{"formula": "AgGaSSe", "sg": "R3m, no. 160", "xc": "rVV10", "formation energy [eV/atom]": -0.08}